Calculated properties

ZrY₃N₄ (space group No. 65) by r2SCAN → mass that the first step takes up as Al 7.8 %
GeNbTe6 (space group Pm) by r2SCAN → mass that the first step takes up as Al 1.2 %
In₂MgSc₃ (space group No. 12) by r2SCAN → mass that the first step takes up as Al 13.9 %
Bi₂La₂Ca (space group No. 127) by r2SCAN → mass that the first step takes up as Al 2.2 %
BaMg3Ge2 (space group C2/m) by r2SCAN → mass that the first step takes up as Al 5.6 %
FeZn (space group P4/mmm) by r2SCAN → mass that the first step takes up as Al 2.5 %